Calculated properties

MgZnSi$_2$O$_6$ [C2/c, no. 15], In dopant on a Zn site (In$_{\mathrm{Zn}}$), 1 in 4 by r2SCAN => a 9.721 angstrom, b-axis length 9.104 angstrom, unit cell dimension c 5.297 angstrom, average distance from the dopant site to its 4 nearest neighbors 2.228 angstrom, change in average atomic volume 1.419 %
WTe$_2$ [P$\bar{6}$m2, no. 187], atomically thin sheet, 3 layers by r2SCAN+rVV10 => electron affinity (EA) 3.70 eV
Ni$_3$P(001) slab [Cmcm, no. 63], 9.9 Å film by r2SCAN+rVV10 => DOS within ~0.2 eV of E$_F$ 0.577 states/eV per atom
rock-salt TiN, Rh dopant on a Ti site (Rh$_{\mathrm{Ti}}$), 1 in 16 by LAK => DOS within ~0.4 eV of E$_F$ 0.457 states/eV per atom
VNi$_2$Te$_3$ [P2$_1$/m, no. 11], atomically thin sheet, 1 layer by r2SCAN => electron work function 4.69 eV
Pb$_7$Se$_4$Te$_3$ [Cm, no. 8], I dopant on a Se site (I$_{\mathrm{Se}}$) (site 4 of 4), 1 in 12 by HSE06 => theoretical widest band gap in the vicinity of the Fermi level 0.739 eV, theoretical highest occupied to lowest unoccupied eigenvalue gap 0.000 eV
CsBeF3 [P212121], (100) surface, 4.8 Å film by sX-LDA => electron affinity (EA) 0.79 eV
Hf2TaGe6 [C222], (001) surface, 13.8 Å film by PBEsol => electron work function 3.89 eV